{"compound": "LuCu2In", "space_group": "Fm-3m", "system": "on the lattice of LuAu2In", "method": "DFT-PBEsol", "density of states within about 0.2 eV of the Fermi energy [states/eV per atom]": 0.424, "average vF [10⁵ m/s]": 7.227}
{"compound": "Ge2Si3Sn", "space_group": "No. 156", "system": "ε_[0001] = +1%, uniaxial", "method": "DFT-PBEsol", "density of states within about 0.2 eV of the Fermi energy [states/eV per atom]": 0.091}
{"compound": "HfTiGe2", "space_group": "Pmn21", "system": "on the lattice of HfTiSi2", "method": "DFT-r2SCAN", "density of states within about 0.2 eV of the Fermi energy [states/eV per atom]": 0.220}
{"compound": "AlCo2Pt", "space_group": "No. 47", "method": "DFT-PBE", "density of states within about 0.2 eV of the Fermi energy [states/eV per atom]": 1.175, "average vF [10⁵ m/s]": 2.300, "spin polarization near EF [%]": -66.31, "largest local spin magnetic moment μ_spin [μB]": 1.205}